- gaseous TaF4(NiPr2), name: (diisopropylamido)tetrafluorotantalum: ωB97M-V//ωB97X-D3(BJ) Ta 5d component of the MO hosting the attached electron after geometry relaxation of the anion 74 %, F 2p component of the MO hosting the attached electron after geometry relaxation of the anion 13 %, contribution from outside the free atoms' occupied shells to the extra electron's orbital in the optimised anion 7 %, √⟨r²⟩ of the excess-electron orbital at the anion's equilibrium structure 1.5 angstrom